Computed values

Calculations on fluorine at an interstitial site in BaSr₂O₃ (P3̄m1, No. 164) with the study of a defect (r²SCAN, against HSE06's band edges) yield a ΔHf of the defect at EF = E_VBM + Eg/2 in its most favorable growth limit of 1.61 eV and a formation energy of the interstitial with the Fermi level at midgap, referenced to the pure element of -2.46 eV.

With r2SCAN meta-GGA, we obtain for V₂Cr₂C₃(001) surface (C2/m, No. 12) a work function φ of 4.19 eV.

With r²SCAN+rVV10, we obtain for BiNiSe (P2₁3, No. 198) an average volume per atom of 19.7 Å^3/atom.

With HSE06 hybrid DFT, we obtain for Ba₅Si₈O₂₁ (C2/c, No. 15) a theoretical minimum vertical gap between the valence and conduction bands of 6.36 eV.

With r2SCAN meta-GGA, we obtain for BaGeO₃(001) surface (P2₁2₁2₁, No. 19) an IP of 5.39 eV.

With r2SCAN meta-GGA, we obtain for MgZnSnO₄ (Imma, No. 74) a mass per unit volume of 5.64 g/cm3, an energy relative to the most stable decomposition products of -8 meV per atom and a crystal binding energy relative to isolated atoms of 4.68 eV per atom.

Calculations on Fe₈Al(110) surface (I4/mmm, No. 139) (slab: large) with RPBE yield an energy of hydrogen adsorption with the revised Perdew–Burke–Ernzerhof (RPBE) functional of -0.60 eV, an energy of nitrogen adsorption with the revised Perdew–Burke–Ernzerhof (RPBE) functional of -0.95 eV and a RPBE adsorption energy difference E_ads(H) − E_ads(N) of 0.347 eV.

With HSE06, as a correction to r²SCAN, we obtain for the (100) surface of BaLa7Mg5Nb3O24 (P1) (against: InP) a HSE06-calculated ionization energy (IE) of 6.40 eV and an electron affinity (EA) from the HSE06 hybrid functional of 1.56 eV.

With HSE06 hybrid DFT, we obtain for (NS₂)₈(AsF₆)₇(PF₆) (C2/m, No. 12) a theoretical Eg^SOC of 3.32 eV.

Calculations on BeAl₂O₄ (Pnma, No. 62) with HSE06 hybrid DFT yield a theoretical Eg of 8.33 eV. Experiment gives it a band gap of 9.0 eV (approximate value).

With r2SCAN meta-GGA, we obtain for CaSc₁₆Al₄₇(110) surface (I4/mmm, No. 139) a surface energy σ of 1.27 J m-2.

With r2SCAN meta-GGA, we obtain for LaRh₃Sb₂ (C2/m, No. 12) a shear modulus μ of 55 GPa and a modulus of elasticity of 146 GPa.

With r2SCAN meta-GGA, we obtain for CuAs₂ (P2₁/c, No. 14) a ΔHf of -0.01 eV per atom.

With DFT-LDA, we obtain for Ca₂InN(011) surface (Cmcm, No. 63) a work function φ of 3.14 eV.

With HSE06 hybrid DFT, we obtain for MnSc7W12O48 (P1) a theoretical minimum vertical gap between the valence and conduction bands of 3.26 eV.

Calculations on La₂Mn₂Si₂N (C2/m, No. 12) (elements: La and Mn) with r2SCAN meta-GGA yield a lowest La–Mn antisite pair formation energy of 4.30 eV.